Q: What does optB88-vdW//rev-vdW-DF2 give for SiI3CH3 adsorbed on Si-terminated tetragonal WSi2(112) (remark: the same calculation in rev-vdW-DF2 missed its lab check)?
A: The ΔE_ads (negative for stable adsorption) is -0.89 eV and the formation energy relative to CH4(g), SiH4(g), HI(g) and H2(g) is -2.90 eV.